{"compound": "tetragonal GaIr5Mg2B2", "space_group": "P4/mbm, no. 127", "method": "DFT (r2SCAN)", "net magnetic moment μ [μB/atom]": 0.00}
{"compound": "orthorhombic BiPbO2Cl", "space_group": "Cmcm, no. 63", "method": "DFT (r2SCAN)", "net magnetic moment μ [μB/atom]": 0.00}
{"compound": "orthorhombic NiMnZr", "space_group": "Amm2, no. 38", "method": "DFT (r2SCAN)", "net magnetic moment μ [μB/atom]": 0.86}
{"compound": "hexagonal Ca3IrC3N3", "space_group": "P6_3/m, no. 176", "method": "DFT (r2SCAN)", "net magnetic moment μ [μB/atom]": 0.00}
{"compound": "monoclinic InAg3F7", "space_group": "C2/c, no. 15", "method": "r²SCAN+rVV10", "net magnetic moment μ [μB/atom]": 0.00}
{"compound": "tetragonal YSi3", "space_group": "I4/mmm, no. 139", "method": "revTPSS", "net magnetic moment μ [μB/atom]": 0.00}
{"compound": "LiPd6Te", "space_group": "I4/mmm", "method": "DFT (r2SCAN)", "net magnetic moment μ [μB/atom]": 0.00}
{"compound": "orthorhombic Co2(HPO2S)(HPO3)·2H2O", "space_group": "Pca2_1, no. 29", "method": "r²SCAN+rVV10", "net magnetic moment μ [μB/atom]": 0.00}